Crystal, Space group, Method, Remark, Formation energy referenced to the P4/nmm phases of NbSiSb and NbSiBi [meV/atom]
tetragonal Bi1 Nb4 Sb3 Si4, #107, SG4, doubtful: it includes the strain energy of another functional's geometry, 6.867
tetragonal Bi1 Nb2 Sb1 Si2, #99, PET-OMat-S (machine-learned potential), -, 8.433